{"compound": "ScNi3Al9", "space_group": "#155", "method": "DFT-r2SCAN", "states at the Fermi level per eV per atom of its element (Sc 3d)": 0.43, "states at the Fermi level per eV per atom of its element (Ni 3d)": 0.14, "states at the Fermi level per eV per atom of its element (Al 3p)": 0.12}
{"compound": "Hf3Nb3Al2", "space_group": "#47", "method": "DFT-r2SCAN", "states at the Fermi level per eV per atom of its element (Hf 5d)": 0.90, "states at the Fermi level per eV per atom of its element (Nb 4d)": 1.24, "states at the Fermi level per eV per atom of its element (Al 3p)": 0.38}
{"compound": "ordered In0.75Ga0.25", "space_group": "#59", "method": "DFT-r2SCAN", "states at the Fermi level per eV per atom of its element (In 5s)": 0.13, "states at the Fermi level per eV per atom of its element (In 5p)": 0.27, "states at the Fermi level per eV per atom of its element (Ga 4s)": 0.082, "states at the Fermi level per eV per atom of its element (Ga 4p)": 0.32}
{"compound": "NiGa2", "space_group": "#225", "method": "DFT-r2SCAN", "states at the Fermi level per eV per atom of its element (Ni 3d)": 0.40, "states at the Fermi level per eV per atom of its element (Ga 4s)": 0.049, "states at the Fermi level per eV per atom of its element (Ga 4p)": 0.31}
{"compound": "LaNiAs", "space_group": "#187", "method": "DFT-r2SCAN", "states at the Fermi level per eV per atom of its element (La 5d)": 0.46, "states at the Fermi level per eV per atom of its element (La 4f)": 0.042, "states at the Fermi level per eV per atom of its element (Ni 3d)": 0.22, "states at the Fermi level per eV per atom of its element (As 4s)": 0.005, "states at the Fermi level per eV per atom of its element (As 4p)": 0.13}
{"compound": "Nb3V2Si3", "space_group": "#193", "method": "DFT-r2SCAN", "states at the Fermi level per eV per atom of its element (Nb 4d)": 1.22, "states at the Fermi level per eV per atom of its element (V 3d)": 0.61, "states at the Fermi level per eV per atom of its element (Si 3p)": 0.087}
{"compound": "mercury(I) hydride (HgH)", "space_group": "#70", "method": "r2SCAN+rVV10", "states at the Fermi level per eV per atom of its element (Hg 5d)": 0.002, "states at the Fermi level per eV per atom of its element (H 1s)": 0.002}
{"compound": "SrLa2InN", "space_group": "#123", "method": "r2SCAN+rVV10", "states at the Fermi level per eV per atom of its element (Sr 4d)": 0.31, "states at the Fermi level per eV per atom of its element (La 5d)": 0.54, "states at the Fermi level per eV per atom of its element (La 4f)": 0.041, "states at the Fermi level per eV per atom of its element (In 5s)": 0.008, "states at the Fermi level per eV per atom of its element (In 5p)": 0.75, "states at the Fermi level per eV per atom of its element (N 2p)": 0.027}
{"compound": "MgRhGa2", "space_group": "#14", "method": "DFT-r2SCAN", "states at the Fermi level per eV per atom of its element (Rh 4d)": 0.29, "states at the Fermi level per eV per atom of its element (Ga 4s)": 0.033, "states at the Fermi level per eV per atom of its element (Ga 4p)": 0.23}
{"compound": "Zr3Ru2Ga4", "space_group": "#12", "method": "DFT-r2SCAN", "states at the Fermi level per eV per atom of its element (Zr 4d)": 0.86, "states at the Fermi level per eV per atom of its element (Ru 4d)": 0.92, "states at the Fermi level per eV per atom of its element (Ga 4s)": 0.024, "states at the Fermi level per eV per atom of its element (Ga 4p)": 0.27}
{"compound": "La4Sb2AsP", "space_group": "#10", "method": "r2SCAN+rVV10", "states at the Fermi level per eV per atom of its element (La 5d)": 0.050, "states at the Fermi level per eV per atom of its element (La 4f)": 0.014, "states at the Fermi level per eV per atom of its element (Sb 5s)": 0.00, "states at the Fermi level per eV per atom of its element (Sb 5p)": 0.073, "states at the Fermi level per eV per atom of its element (As 4s)": 0.00, "states at the Fermi level per eV per atom of its element (As 4p)": 0.036}
{"compound": "ZrV2P", "space_group": "#63", "method": "DFT-r2SCAN", "states at the Fermi level per eV per atom of its element (Zr 4d)": 0.33, "states at the Fermi level per eV per atom of its element (V 3d)": 0.68, "states at the Fermi level per eV per atom of its element (P 3p)": 0.031}
{"compound": "YSc3Zn4", "space_group": "P4/mmm", "method": "DFT-r2SCAN", "states at the Fermi level per eV per atom of its element (Y 4d)": 1.13, "states at the Fermi level per eV per atom of its element (Sc 3d)": 1.35, "states at the Fermi level per eV per atom of its element (Zn 3d)": 0.022}
{"compound": "V2NiGa", "space_group": "#123", "method": "DFT-r2SCAN", "states at the Fermi level per eV per atom of its element (V 3d)": 1.17, "states at the Fermi level per eV per atom of its element (Ni 3d)": 0.88, "states at the Fermi level per eV per atom of its element (Ga 4s)": 0.015, "states at the Fermi level per eV per atom of its element (Ga 4p)": 0.19}
{"compound": "NbCoAs2", "space_group": "#62", "method": "DFT-r2SCAN", "states at the Fermi level per eV per atom of its element (Nb 4d)": 0.70, "states at the Fermi level per eV per atom of its element (Co 3d)": 0.92, "states at the Fermi level per eV per atom of its element (As 4s)": 0.013, "states at the Fermi level per eV per atom of its element (As 4p)": 0.15}
{"compound": "Ta2FePt6", "space_group": "C2/m", "method": "DFT-r2SCAN", "states at the Fermi level per eV per atom of its element (Ta 5d)": 0.48, "states at the Fermi level per eV per atom of its element (Fe 3d)": 0.62, "states at the Fermi level per eV per atom of its element (Pt 5d)": 0.25}
{"compound": "La4CoPt", "space_group": "#15", "method": "DFT-r2SCAN", "states at the Fermi level per eV per atom of its element (La 5d)": 0.73, "states at the Fermi level per eV per atom of its element (La 4f)": 0.075, "states at the Fermi level per eV per atom of its element (Co 3d)": 0.31, "states at the Fermi level per eV per atom of its element (Pt 5d)": 0.099}
{"compound": "Mn3Pd4Sn", "space_group": "#139", "method": "DFT-r2SCAN", "states at the Fermi level per eV per atom of its element (Mn 3d)": 0.19, "states at the Fermi level per eV per atom of its element (Pd 4d)": 0.18, "states at the Fermi level per eV per atom of its element (Sn 5s)": 0.052, "states at the Fermi level per eV per atom of its element (Sn 5p)": 0.58}
{"compound": "NbNi12Al3", "space_group": "P4/mmm", "method": "DFT-r2SCAN", "states at the Fermi level per eV per atom of its element (Nb 4d)": 0.23, "states at the Fermi level per eV per atom of its element (Ni 3d)": 0.54, "states at the Fermi level per eV per atom of its element (Al 3p)": 0.12}
{"compound": "CeRhSi3", "space_group": "I4mm", "method": "DFT-r2SCAN", "states at the Fermi level per eV per atom of its element (Ce 5d)": 0.25, "states at the Fermi level per eV per atom of its element (Ce 4f)": 0.87, "states at the Fermi level per eV per atom of its element (Rh 4d)": 0.22, "states at the Fermi level per eV per atom of its element (Si 3p)": 0.16}
{"compound": "CaAu3In3", "space_group": "#59", "method": "DFT-r2SCAN", "states at the Fermi level per eV per atom of its element (Ca 3d)": 0.27, "states at the Fermi level per eV per atom of its element (Au 5d)": 0.068, "states at the Fermi level per eV per atom of its element (In 5s)": 0.088, "states at the Fermi level per eV per atom of its element (In 5p)": 0.37}
{"compound": "Ag3AuF12", "space_group": "#2", "method": "DFT-r2SCAN", "states at the Fermi level per eV per atom of its element (Ag 4d)": 0.20, "states at the Fermi level per eV per atom of its element (Au 5d)": 0.025, "states at the Fermi level per eV per atom of its element (F 2p)": 0.042}
{"compound": "Ho2Mn12P7", "space_group": "#174", "method": "DFT-r2SCAN", "states at the Fermi level per eV per atom of its element (Ho 5d)": 0.47, "states at the Fermi level per eV per atom of its element (Mn 3d)": 0.70, "states at the Fermi level per eV per atom of its element (P 3p)": 0.10}
{"compound": "Ca3In12Sn", "space_group": "P4/mmm", "method": "DFT-r2SCAN", "states at the Fermi level per eV per atom of its element (Ca 3d)": 0.42, "states at the Fermi level per eV per atom of its element (In 5s)": 0.11, "states at the Fermi level per eV per atom of its element (In 5p)": 0.34, "states at the Fermi level per eV per atom of its element (Sn 5s)": 0.11, "states at the Fermi level per eV per atom of its element (Sn 5p)": 0.41}